Computed values

Tb2SnTe in I41/amd; DFT-r2SCAN (remark: 4f moments left out); net magnetization 0.00 Bohr magnetons per atom
CoNiZr4 in I422, no. 97; DFT-r2SCAN; net magnetization 0.00 Bohr magnetons per atom